DFT results

NiAlTaO6 in P2/c, no. 13 by r2SCAN+U -> volume 10.0 Å³ per atom